Computed values

With HSE06+D3(BJ), we obtain for TaNbPt2S6Se2 (Cm) (-4.5% biaxial strain in the (001) plane, other dimensions held) a calculated band gap E_g of 0.00 eV.